Calculated properties

We ran HSE06 on r²SCAN geometries on an In atom (with a share of the trapped electrons; neighbours O at 2.04, 2.19 and 2.22 Å; nearest metal Ga at 2.63 Å; 2.53 Å from the defect) at an O vacancy holding one H (charge -1; as H on metal; the missing O was bonded to 1 In and 3 Ga; nearest metals Ga at 2.0 Å, Ga at 2.2 Å, Ga at 2.5 Å, In at 2.5 Å and In at 2.9 Å) in InGaZnO₄ in the amorphous state (remark: such values missed their lab check, which had only other elements; a learned potential made the glass; metals trap two of the electrons, and in HSE06 such forms are almost never as stable as charge +1) and found that its ¹¹⁵In nuclear quadrupole coupling constant (C_Q) is -358 MHz and its quadrupole asymmetry parameter η is 0.47.